DFT results

At the DFT (r2SCAN) level, PtGe on ZnO(0001) shows a γ_int of 1.21 J m-2.